Calculated properties

[hybrid DFT (HSE06)] InGaZnO4 [P2/m], Hf at the In position next to a vacancy on the Zn sublattice, Ga and Zn ordered in rows, charge 0, spin 1/2, on the In site with 6 O at a mean 2.19 Å, about C1 symmetry, nucleus: Zn with 4 O at 1.97 to 1.99 Å, 1.99 Å from the atom with the most spin (remark: this charge is never the stable one; the isotropic part lacks core polarization): isotropic hyperfine coupling constant of ⁶⁷Zn = -15.7 MHz, axial hyperfine parameter b(⁶⁷Zn) (where A∥ = a + 2b) = -1.14 MHz
[r²SCAN on HSE06 geometries] wurtzite ZnO, Sb at the Zn position, charge +2, spin 1/2, about C3v symmetry, nucleus: Zn with 4 O at 1.93 to 2.08 Å, 3.35 Å from the atom with the most spin, mean of 6 alike (remark: this charge is never the stable one; the isotropic part lacks core polarization): isotropic hyperfine coupling constant of ⁶⁷Zn = 1.97 MHz, axial hyperfine parameter b(⁶⁷Zn) (where A∥ = a + 2b) = 0.40 MHz